Simulation summary

Formula & Space group & Functional & Volume [Å3/atom] \\
\hline
La3O6Zn & Cmc21 & r2SCAN meta-GGA & 15.9 \\
PtTa & P4/mmm & r2SCAN meta-GGA & 16.1 \\
Bi5CsTi2Zn & Cmmm & r²SCAN+rVV10 & 30.4 \\
N4WZn3 & I-42m & HSE06 hybrid DFT & 12.2 \\
S3TeW2 & P63/mmc & r²SCAN+rVV10 & 20.2 \\
Co3Ni2Pt & C2 & r2SCAN meta-GGA & 11.6 \\
B3HfPt11 & P-6m2 & r2SCAN meta-GGA & 14.1 \\
Ga2GeTe2 & P-3m1 & r²SCAN+rVV10 & 28.8 \\